Calculated properties

* LaNbSe4 (P21/c): r²SCAN+rVV10 net moment 0.00 μB/atom
* LiB2H7 (P4122): DFT-r2SCAN volume 8.9 Å³/atom
* Y2IrGe2 (C2/m): DFT-r2SCAN density 8.26 g/cm³, energy above competing phases -9 meV/atom, cohesive energy 5.64 eV/atom, states at Fermi level 0.39 per eV per atom
* KTlHfTiTe$_4$(001) surface (#10): DFT-r2SCAN work function 1.62 eV
* K$_3$Ta$_2$TcO$_8$F (#65): DFT-r2SCAN volume 12.8 Å³/atom
* Hf$_3$O$_4$ (#44): DFT-r2SCAN net moment 0.00 μB/atom
* Li$_6$Ni$_2$CuN$_3$(11$\bar{2}$0) surface (#148): DFT-r2SCAN ionization energy 2.48 eV
* V$_3$MnFe$_2$ (#164), double counting: fixed, bands: pbesol, kelvin: 600: PBEsol+DMFT at 600 K with a fixed double counting, paramagnetic paramagnet's gap by DMFT 0.0 eV, mass enhancement by DMFT 2.09, electronic heat capacity coefficient γ by DMFT, per formula unit 76.4 mJ/(mol K²), paramagnet's largest lasting local moment along one axis by DMFT 1.00 μB, largest instantaneous local moment along one axis by DMFT 2.00 μB
* Lu$_2$NiO$_4$ (#227): r²SCAN+U energy of formation -2.93 eV/atom
* TiMn3Ir4 (Cmmm): DFT-r2SCAN self-consistent anisotropy field in r2SCAN 8.9 T, self-consistent magnetic hardness κ in r2SCAN 3.62, self-consistent bound on the energy product in r2SCAN 23 kJ/m³, magnetisation μ0M in r2SCAN 0.34 T
* Ca$_4$ScAsS$_4$ (#139): the RPA on formation and cohesion (on r²SCAN's orbitals) cohesive energy by the RPA 4.60 eV per atom
* CoAl$_2$Si (#14): DFT-r2SCAN net moment 0.00 μB/atom
* KSb(100) surface (#14): r²SCAN+rVV10 surface energy 0.21 J/m2
* Mo2SiO6 (P21/c): DFT-r2SCAN volume 10.8 Å³/atom
* CrMoO4 (Cmmm): r²SCAN+U computed least direct gap 0.27 eV
* YFeSiH (#129), double counting: fixed, bands: pbesol, kelvin: 600: PBEsol+DMFT at 600 K with a fixed double counting magnetic ions' share of the states at the poorer edge of the gap by DMFT, taken as 0 if there is no gap or a wide band sets it 0.00 %